When the reaction H2Se(g) → SeH* + H* (dissociative adsorption; SeH goes to the In atom and H to the P atom) at the two atoms of one dimer (bare In and bare P) on clean InP(001)-2×4 with mixed dimers (2.77 nm² cell) is calculated with r2SCAN+rVV10, the TS bond length of the new Se-In bond is 2.84 angstrom, the TS bond length of the new H-P bond is 1.89 angstrom, the TS bond length of the scissile Se-H bond is 1.67 angstrom and the lower bound on the imaginary frequency of the transition state is 263 1/cm.